{"compound": "wz-AlN:Ca,Zr with 8.33% Ca and 8.33% Zr as percentages of all cation sites", "system": "(0001) film, equibiaxial strain -2%, one SQS realization, cell contents Al40Ca4Zr4N48", "method": "DFT-LDA", "remark": "not checked against measurements", "low-frequency dielectric constant for E ⊥ c, clamped cell": 9.22, "static dielectric tensor component ε33 at fixed strain": 11.25}
{"compound": "wz-AlN:Zn,Ti with 8.33% Zn and 8.33% Ti as percentages of all cation sites", "system": "(0001) film, equibiaxial strain -3%, one SQS realization, cell contents Al40Zn4Ti4N48", "method": "r2SCAN meta-GGA", "remark": "not checked against measurements", "low-frequency dielectric constant for E ⊥ c, clamped cell": 8.37, "static dielectric tensor component ε33 at fixed strain": 10.46}
{"compound": "wurtzite GaN with 25% Sc on the cation sublattice, the Sc atoms occupying only every other basal plane", "system": "supercell of Ga36Sc12N48, σij = 0 for all components", "method": "r²SCAN+rVV10", "remark": "not checked against measurements", "low-frequency dielectric constant for E ⊥ c, clamped cell": 10.58, "static dielectric tensor component ε33 at fixed strain": 11.84}
{"compound": "wurtzite GaN with 16.7% In on the cation sublattice", "system": "(0001) film, equibiaxial strain -2%, one SQS realization, cell contents Ga40In8N48", "method": "DFT-LDA", "remark": "not checked against measurements", "low-frequency dielectric constant for E ⊥ c, clamped cell": 9.81, "static dielectric tensor component ε33 at fixed strain": 11.11}
{"compound": "wurtzite-type Al0.67Sc0.33N doped with zinc on 2.08% of the cation sites and oxygen on 2.08% of the anion sites", "system": "relaxed lattice parameters and positions (zero stress), one Al31Sc16ZnN47O SQS, no configurational averaging", "method": "DFT-LDA", "low-frequency dielectric constant for E ⊥ c, clamped cell": 9.80, "static dielectric tensor component ε33 at fixed strain": 14.97}
{"compound": "wurtzite ZnO with Ti on 2.08% of the cation sites and compensating vacancies on 2.08% of the cation sites", "system": "stress-free, one quasi-random Zn46TiO48 cell", "method": "r2SCAN meta-GGA", "remark": "not checked against measurements", "low-frequency dielectric constant for E ⊥ c, clamped cell": 9.00, "static dielectric tensor component ε33 at fixed strain": 10.08}
{"compound": "wurtzite GaN with 16.7% In on the cation sublattice", "system": "relaxed lattice parameters and positions (zero stress), one Ga40In8N48 SQS, no configurational averaging", "method": "r2SCAN meta-GGA", "remark": "not checked against measurements", "low-frequency dielectric constant for E ⊥ c, clamped cell": 10.18, "static dielectric tensor component ε33 at fixed strain": 11.30}
{"compound": "wz-AlN:Ga,Lu with 8.33% Ga and 8.33% Lu as percentages of all cation sites", "system": "relaxed lattice parameters and positions (zero stress), one Al40Ga4Lu4N48 SQS, no configurational averaging", "method": "r2SCAN meta-GGA", "low-frequency dielectric constant for E ⊥ c, clamped cell": 8.39, "static dielectric tensor component ε33 at fixed strain": 9.90}
{"compound": "wz-GaN:Mg,Zr with 16.7% Mg and 16.7% Zr as percentages of all cation sites", "system": "relaxed lattice parameters and positions (zero stress), one Ga32Mg8Zr8N48 SQS, no configurational averaging", "method": "DFT-LDA", "remark": "not checked against measurements", "low-frequency dielectric constant for E ⊥ c, clamped cell": 11.05, "static dielectric tensor component ε33 at fixed strain": 14.11}
{"compound": "wurtzite Al0.75Sc0.25N with 8.33% Y on the cation sublattice", "system": "(0001) film, equibiaxial strain -2%, one SQS realization, cell contents Al32Sc12Y4N48", "method": "r2SCAN meta-GGA", "remark": "not checked against measurements", "low-frequency dielectric constant for E ⊥ c, clamped cell": 9.56, "static dielectric tensor component ε33 at fixed strain": 12.19}
{"compound": "wurtzite ZnO with 25% Ca on the cation sublattice", "system": "(0001) film, equibiaxial strain +1%, one SQS realization, cell contents Zn36Ca12O48", "method": "DFT (PBEsol)", "remark": "not checked against measurements", "low-frequency dielectric constant for E ⊥ c, clamped cell": 9.27, "static dielectric tensor component ε33 at fixed strain": 11.64}
{"compound": "wurtzite Ga0.75Sc0.25N with 8.33% Al on the cation sublattice", "system": "relaxed lattice parameters and positions (zero stress), one Ga32Sc12Al4N48 SQS, no configurational averaging", "method": "DFT (PBEsol)", "remark": "not checked against measurements", "low-frequency dielectric constant for E ⊥ c, clamped cell": 10.82, "static dielectric tensor component ε33 at fixed strain": 13.15}